Formula  System  Theory  Remark  Reaction energy at infinite separation of the adsorbed species [eV]
surface reaction AlH(CH₃)₂(ads) → AlH(CH₃)(ads) + CH₃(ads) on Al/Sc-terminated Al₃Sc(111) with preadsorbed Sc at a coverage of 10.3 nm⁻²  1.16 nm² surface supercell  RPBE//rev-vdW-DF2  this method puts whole depositions too far uphill; the program warned about an electronic state; it may split as it lands; an adsorbed state may be short-lived  0.02